r2SCAN gives a Zn atom (bonded to 4 O at 1.93 to 2.09 Å) in amorphous InGaZnO4 of low density (5.24 g/cm³) (defect-free, quenched sample 5) (remark: such values missed their lab check; a learned potential made the glass) a quadrupole coupling C_Q of ⁶⁷Zn of -23.0 MHz and a field-gradient asymmetry η of 0.82.